First-principles data

Task: estimate the r2SCAN result for Mg2ZnSn5O8 (Pmm2) (remark: doubtful: it includes the strain energy of another functional's geometry).
Answer: E_mix (ref. Mg3Sn5O8 and Zn3Sn5O8, both P4mm) 1.542 meV atom⁻¹